{"compound": "Fe5Mn", "space_group": "P-3m1", "method": "MACE-MPA-0 (machine-learned potential)", "compression modulus [GPa]": 60}
{"compound": "rhombohedral Al4C3", "space_group": "R-3m", "system": "+1.5% biaxial strain in the (0001) plane", "method": "WC", "energy difference ΔE with respect to the unstrained lattice [meV per atom]": 6.827, "mean biaxial stress (tension positive) [GPa]": 6.027}
{"compound": "Ni", "space_group": "Fm3̄m, No. 225", "method": "PBEsol", "density of states within about 0.2 eV of the Fermi energy [states/eV per atom]": 1.684, "average Fermi velocity [10⁵ m/s]": 2.801, "spin polarisation in the vicinity of the Fermi level [%]": -80.01, "polycrystalline shear modulus in the Voigt-Reuss-Hill approximation [GPa]": 107.8, "E_Hill [GPa]": 279.4, "elastic stiffness coefficient c11 [GPa]": 317.6, "observed": "shear modulus = 80 GPa, Young's modulus = 210 GPa (approximate), C11 = 250 GPa (298 K)"}
{"compound": "WGe2", "space_group": "I4/mmm", "system": "+4.5% shear strain between [100] and [001]", "method": "rSCAN", "density of states within about 0.2 eV of the Fermi energy [states/eV per atom]": 0.228, "average Fermi velocity [10⁵ m/s]": 4.943}
{"compound": "K2NiF4-type Ba₂RuO₄", "system": "+1% uniaxial strain along [100]", "method": "PBEsol", "density of states within about 0.2 eV of the Fermi energy [states/eV per atom]": 0.567, "energy difference ΔE with respect to the unstrained lattice [meV per atom]": 0.298, "uniaxial stress (+ tensile, − compressive) [GPa]": 0.930}
{"compound": "ZnMnSSe", "space_group": "R3m, No. 160", "method": "LDA", "remark": "not the ground state", "magnetic moment [μB/atom]": 1.1}
{"compound": "TiCoCuPt", "space_group": "P4mm, No. 99", "method": "PBEsol", "average volume per atom [A^3/atom]": 13}
{"compound": "K₅Cl₄I", "space_group": "R3̄m, No. 166", "method": "LAK", "remark": "doubtful: it includes the strain energy of another functional's geometry", "ΔH_f [eV/atom]": -2.2}